First-principles data

We ran r2SCAN+rVV10 on amorphous SiO2 with 2.1 OSiMe3 and 2.1 OH per nm² (remark: one small patch, and a learned potential made the glass; the surface is metastable, as it has a lower form; a thin slab's edges, which may be those of its other face) and found that its valence band maximum relative to the vacuum level is -7.00 eV and its conduction band minimum relative to the vacuum level is -1.39 eV.